{"compound": "barium silicide (BaSi2)", "space_group": "No. 191", "system": "(11-20) face, 10.2 Å thick", "method": "PBEsol", "surface energy [J/m2]": 0.49}
{"compound": "As1 Ga4 Sb3", "space_group": "No. 8", "system": "(010) face, 6.4 Å thick", "method": "PBEsol", "surface energy [J/m2]": 0.59}
{"compound": "Al2 S1 Se1", "space_group": "No. 31", "system": "(100) face, 7.5 Å thick", "method": "PBE", "surface energy [J/m2]": 0.51}
{"compound": "Co2Si-type dinickel germanide", "system": "(001) face, 10.9 Å thick", "method": "PBE", "surface energy [J/m2]": 1.54}
{"compound": "B1 lithium hydride", "system": "(110) face, 5.6 Å thick", "method": "LAK", "remark": "doubtful: it includes the strain energy of another functional's geometry", "surface energy [J/m2]": 0.75}
{"compound": "cubic boron antimonide", "system": "(110) face, 9.3 Å thick", "method": "r2SCAN+rVV10", "remark": "doubtful: it includes the strain energy of another functional's geometry", "surface energy [J/m2]": 1.48}
{"compound": "4H-zinc monosulfide", "space_group": "No. 186", "system": "(10-10) face, 6.7 Å thick", "method": "PBEsol+D3", "remark": "doubtful: it includes the strain energy of another functional's geometry", "surface energy [J/m2]": 0.85}
{"compound": "In2GaP2As", "space_group": "Imm2", "system": "(010) surface, 12.3 Å film", "method": "MACE-MPA-0+D3(BJ) (machine-learned potential)", "surface energy [J/m2]": 0.85}